Within r2SCAN, against HSE06's band edges, the silicon self-interstitial (Siᵢ) in protoenstatite (magnesium metasilicate) is found to have a donor ionization energy ΔED from the conduction band edge of 2.75 eV, an acceptor ionization energy of 5.33 eV and a trap depth of the deepest defect level, relative to the nearest band edge of 2.75 eV.